Computed values

Al₄CuTi₅ in P4/mmm by GAM => near-Fermi-level density of states (DOS, window half-width ≈ 0.4 eV) 0.944 states/eV per atom
B11 TiAu in P4/nmm, Bi substituting for Ti, 1 in 16 by r2SCAN+SOC => near-Fermi-level density of states (DOS, window half-width ≈ 0.4 eV) 0.542 states/eV per atom
AgAu₄Pt in Cmmm, Au_{Pt}⁰ defect, 36 atoms per supercell by r2SCAN+D3(BJ) => near-Fermi-level density of states (DOS, window half-width ≈ 0.4 eV) 0.270 states/eV per atom
NbPtS3Se in Pm, neutral S vacancy (site 1 of 3), 24-atom cell by SCAN+rVV10 => near-Fermi-level density of states (DOS, window half-width ≈ 0.4 eV) 0.283 states/eV per atom
InAu₆Mg in P6̄m2 by HSEsol (remark: doubtful) => near-Fermi-level density of states (DOS, window half-width ≈ 0.4 eV) 0.270 states/eV per atom
Bi₂Y₃S in P3̄m1, P_{Bi} defect, 1/8 substitution by r2SCAN+SOC => near-Fermi-level density of states (DOS, window half-width ≈ 0.4 eV) 0.310 states/eV per atom
PdBaGe in P2₁3 by PBEsol => near-Fermi-level density of states (DOS, window half-width ≈ 0.4 eV) 0.335 states/eV per atom
PdTa₂Se₆ in C2/m, V_{Ta}⁰ defect, 27 atoms per supercell by r2SCAN+SOC => near-Fermi-level density of states (DOS, window half-width ≈ 0.4 eV) 0.235 states/eV per atom
Zn₄AuCa₂Si₃ in P4̄m2, V_{Si}⁰ defect (8-fold site), 30 atoms per supercell by r2SCAN+SOC => near-Fermi-level density of states (DOS, window half-width ≈ 0.4 eV) 0.297 states/eV per atom
Ag2GaAl6 in C2/m, neutral O interstitial, 27-atom cell by LDA (remark: doubtful) => near-Fermi-level density of states (DOS, window half-width ≈ 0.4 eV) 0.372 states/eV per atom
Sc3NiIn2 in P4/mmm by optB88-vdW => near-Fermi-level density of states (DOS, window half-width ≈ 0.4 eV) 0.748 states/eV per atom
PdTa in P4/mmm by PBEsol => near-Fermi-level density of states (DOS, window half-width ≈ 0.4 eV) 0.704 states/eV per atom
ordered V₂Al₀.₂₅Ga₀.₇₅ in Immm by r²SCAN => near-Fermi-level density of states (DOS, window half-width ≈ 0.4 eV) 0.862 states/eV per atom, mixing energy relative to V₂Ga and V₂Al in the I4/mmm structure 0.888 meV atom⁻¹
Pt₂B in P6₃/mmc by MS-PBEl => near-Fermi-level density of states (DOS, window half-width ≈ 0.4 eV) 0.503 states/eV per atom
LaYAgZn in P4mm, neutral Y vacancy, 32-atom cell by HSE06 => near-Fermi-level density of states (DOS, window half-width ≈ 0.4 eV) 0.702 states/eV per atom
In₃PdCa₃Ge₂ in P31m, Pd_{Ge}⁰ defect, 27 atoms per supercell by SOGGA => near-Fermi-level density of states (DOS, window half-width ≈ 0.4 eV) 0.373 states/eV per atom
La2Ir4NiGe3 in P-4m2 by r2SCAN+SOC => near-Fermi-level density of states (DOS, window half-width ≈ 0.4 eV) 0.621 states/eV per atom
ReWNb₂Se₈ in Pmm2, In_{Re} defect, 1/4 substitution by r²SCAN => near-Fermi-level density of states (DOS, window half-width ≈ 0.4 eV) 0.273 states/eV per atom, spin polarisation of the electronic states near the Fermi level -35.91 %, largest local magnetic moment (spin contribution) 0.550 μ_B
In₃AuTi₄ in P4/mmm by PBEsol => near-Fermi-level density of states (DOS, window half-width ≈ 0.4 eV) 0.943 states/eV per atom
Hf₂As in P31m by optB88-vdW => near-Fermi-level density of states (DOS, window half-width ≈ 0.4 eV) 0.730 states/eV per atom
Zr₃MgN in Pmmm, V_{Zr}⁰ defect (site 2 of 2), 30 atoms per supercell by HSE06 => near-Fermi-level density of states (DOS, window half-width ≈ 0.4 eV) 0.484 states/eV per atom
Mg3Ag4Al in I4/mmm, Au substituting for Mg (14-fold site), 3.7% Au by r²SCAN => near-Fermi-level density of states (DOS, window half-width ≈ 0.4 eV) 0.218 states/eV per atom
Al₃CoRu₂ in P3̄m1, Ag_{Ru} defect, 1/12 substitution by LDA => near-Fermi-level density of states (DOS, window half-width ≈ 0.4 eV) 0.664 states/eV per atom
NiCu₂Ti₅ in I4/mmm by mBEEF (remark: doubtful: the average over energy may be far from the value at the Fermi level itself, and can even change the other way) => near-Fermi-level density of states (DOS, window half-width ≈ 0.4 eV) 1.473 states/eV per atom
Mg8LaAg4 in I4/mmm, Pb substituting for Ag, 25% Pb by HSE06 => near-Fermi-level density of states (DOS, window half-width ≈ 0.4 eV) 0.361 states/eV per atom
AlInZnZr in Pmmm, Au_{Zn} defect, 1/8 substitution by PBEsol => near-Fermi-level density of states (DOS, window half-width ≈ 0.4 eV) 0.285 states/eV per atom
NiPt₃Se₈ in R3̄m, Cl_{Se} defect (next to 3 Pt), 1/32 substitution by optB86b-vdW => near-Fermi-level density of states (DOS, window half-width ≈ 0.4 eV) 0.296 states/eV per atom
TlAl₁₁Mn₆ in C2/m, two solute atoms near each other by r²SCAN (remark: not the ground state) => near-Fermi-level density of states (DOS, window half-width ≈ 0.4 eV) 0.475 states/eV per atom, spin polarisation of the electronic states near the Fermi level -26.14 %, net spin magnetic moment per cell 30.61 μ_B, largest local magnetic moment (spin contribution) 3.029 μ_B, pair interaction energy (negative = attractive) -0.144 eV
Y₂PTe in R3̄m by r2SCAN+SOC => near-Fermi-level density of states (DOS, window half-width ≈ 0.4 eV) 0.353 states/eV per atom
tetragonal YC₂, Nb_{Y} defect, 1/8 substitution by HSE06 => near-Fermi-level density of states (DOS, window half-width ≈ 0.4 eV) 0.217 states/eV per atom
Zr3IrN in Cmcm, Nb substituting for Zr (15-fold site), 1 in 18 by HSE03 => near-Fermi-level density of states (DOS, window half-width ≈ 0.4 eV) 0.428 states/eV per atom
Al₃Rh in P6₃/mmc, Si_{Al} defect (3-fold site), 1/24 substitution by PBEsol => near-Fermi-level density of states (DOS, window half-width ≈ 0.4 eV) 0.261 states/eV per atom